Computed values

compound, symmetry, method, remark, formation energy per atom [eV per atom]
gallium aluminum phosphide (Ga5AlP6), P3m1, PET-OMAD-S (machine-learned potential), -, -0.42
scandium tantalum oxide (ScTaO4), Cmc21, revTPSS, doubtful: it includes the strain energy of another functional's geometry, -3.03
barium tin lead oxide (Ba2SnPbO6), P4/mmm, vdW-DF-C09, -, -2.19
Li-Tl-Ga-Bi compound LiTl3Ga3Bi, P4mm, PBEsol, -, -0.04
AuGaSeTe, P3m1, PBE+D3(BJ), -, -0.03
NbMnCo3Cu3, P-4m2, SevenNet-l3i5 (machine-learned potential), -, 0.04
antiperovskite Ca3PbO, Pm-3m, PBEsol, -, -1.63
tantalum chromium nitride (TaCrN2), Imm2, SCAN, -, -0.91